With r²SCAN molecular dynamics, we obtain for the recoil ejection of Cl from the surface of H-terminated Si(111) (one H per surface Si) after addition of 0.9 HCl per nm² (kick along the outward normal to the Cl atom, which has 1 Cl-Si bond to the surface and lies 0.15 Å below the highest atom, 1.15 nm² cell at 0 K, one trajectory after a recoil of 4.902 eV) a Cl rise (t = 10.28 fs) of 0.51 Å, a Cl rise (t = 22.81 fs) of 1.04 Å, a Cl rise (t = 38.21 fs) of 1.56 Å, a Cl rise (t = 55.81 fs) of 2.02 Å and a Cl rise (t = 80.01 fs) of 2.53 Å.